LaY4Mg in P4/mmm was studied in DFT (r2SCAN), where its incompressibility equals 38 GPa.
BaEu2NiO5 in Immm was studied in r2SCAN+U, where its incompressibility equals 133 GPa.
Sc3Zr2Co2 in C2/m was studied in DFT (r2SCAN), where its incompressibility equals 81 GPa.
Within DFT (r2SCAN), HgP2 in Pna21, #33 is found to have an incompressibility of 63 GPa.
Mn2PdPt9 in P4/mmm, #123 was studied in DFT (r2SCAN), where its incompressibility equals 233 GPa.
Within DFT (r2SCAN), YbGaAl in P63/mmc, #194 is found to have an incompressibility of 62 GPa.
Within r2SCAN+U+rVV10, CdI2-type manganous iodide is found to have an incompressibility of 19 GPa.
CoNi2InC in P4/mmm, #123 was studied in DFT (r2SCAN), where its incompressibility equals 201 GPa.